At the r2SCAN with hybrid band edges level, a 1L-MoSe2 channel with an a-AlO1.09N0.27 dielectric (remark: a learned potential made the glass; this method failed its lab check) shows a conduction-band offset ΔE_c (AlO1.09N0.27 minus MoSe2) of 1.504 eV and a valence-band offset ΔE_v (barrier for holes from MoSe2 into AlO1.09N0.27) of 2.623 eV. At the r2SCAN+rVV10 with HSE06 band edges level, 1L-SnSe2/MoSi2 (110) (remark: the sheet didn't stay whole; this method failed a lab check: a barrier's change between two contacts, against spectra) shows a Φ_Bn of 0.596 eV and a Φ_Bp of 0.839 eV.